First-principles data

Crystal, Space group, System, Functional, Surface energy [J/m²]
Pd2GeSi, Pmn21, "(100) surface, 5.2 Å film", DFT (PBEsol), 1.41